hafnium diselenide, nanosheet, bilayer, parallel stacking, Se over Se | HSE06+D3(BJ)-ATM | electron affinity 4.9 eV